DFT results

When W₂FeRh₉ [P4/mmm] is calculated with DFT (r2SCAN), the formation energy is -0.23 eV per atom.
We ran DFT (r2SCAN) on WRu₂Pt [P4/mmm] and found that its formation energy is -0.18 eV per atom.
We ran DFT (r2SCAN) on LaYNiIr [Amm2] and found that its formation energy is -0.58 eV per atom.
We ran DFT (r2SCAN) on Sc₄Rh₂PdAu [R-3m] and found that its formation energy is -0.93 eV per atom.
When BaMg₂Ni [Cmcm] is calculated with DFT (r2SCAN), the formation energy is -0.03 eV per atom.
When ZrFeBC [P4/nmm] is calculated with DFT (r2SCAN), the formation energy is -0.58 eV per atom.
When La₅Co₂Te₂ [Cmcm] is calculated with r²SCAN+rVV10, the formation energy is -0.80 eV per atom.
When SrNi₂Ge₂ [P4/nmm] is calculated with DFT (r2SCAN), the formation energy is -0.48 eV per atom.
When FrAsO₂ [Pbcm] is calculated with DFT (r2SCAN), the formation energy is -1.56 eV per atom.
When alpha-Zr(HPO₄)₂·H₂O is calculated with r²SCAN+rVV10, the formation energy is -2.22 eV per atom. Experiment gives it a formation enthalpy of -3463.7 kJ/mol for Zr(HPO4)2(H2O) (298 K).
When CuNi₂Ge₄O₁₂ [P-1] is calculated with r²SCAN+U, the formation energy is -1.42 eV per atom.
When LaMg₅Cu₂ [Immm] is calculated with DFT (r2SCAN), the formation energy is -0.11 eV per atom.
We ran DFT (r2SCAN) on CaAmV₂O₈ [I-4m2] and found that its formation energy is -2.89 eV per atom.
We ran DFT (r2SCAN) on Ba₂Mg₁₂Si₇ [P-3] and found that its formation energy is -0.28 eV per atom.
When NdMnGe [P4/nmm] is calculated with DFT (r2SCAN), the formation energy is -0.69 eV per atom.
We ran DFT (r2SCAN) on Pd8Zn2Se [Immm] and found that its formation energy is -0.29 eV per atom.
We ran DFT (r2SCAN) on MoNi₄Ru [C2/m] and found that its formation energy is 0.03 eV per atom.
We ran DFT (r2SCAN) on NaNpO(PO₄) [C2/c] and found that its formation energy is -2.89 eV per atom.
We ran DFT (r2SCAN) on FeGaAl [Pmmm] and found that its formation energy is -0.17 eV per atom.
We ran DFT (r2SCAN) on AlB2-type ThSi₂ and found that its formation energy is -0.63 eV per atom. When it is measured, the formation enthalpy is -174.1 kJ/mol (hexagonal, 298 K).
When Ra₂NdPtO₆ [Fm-3m] is calculated with DFT (r2SCAN), the formation energy is -2.36 eV per atom.
When RbZn₁₃ [Fm-3c] is calculated with DFT (r2SCAN), the formation energy is -0.08 eV per atom.
When Mg2NiIrGe2 [Ibam] is calculated with DFT (r2SCAN), the formation energy is -0.40 eV per atom.
When La2Y3Au2 [C2/m] is calculated with DFT (r2SCAN), the formation energy is -0.56 eV per atom.